Computed values

HSE06 run on Ca2SnSe4 in Pbam, point defect Sb_{Se} (next to 4 Ca and 1 Sn), 1 in 16 finished: substitution energy E_sub = 3.1 eV
LDA run on NaCl-type GaTe, (001) facet, 14.5 Å film finished: DOS near E_F (about ±0.2 eV) = 0.482 states/eV per atom
PBEsol run on CaMgPd in Pnma, (100) facet, 14.5 Å film finished: surface energy = 1.1 J/m²
r²SCAN+SOC run on D024 TiPd3 in P63/mmc, point defect Mg_{Ti} (site 2 of 2), 1 in 12 (remark: doubtful: it includes the strain energy of another functional's geometry) finished: substitution energy E_sub = -0.2 eV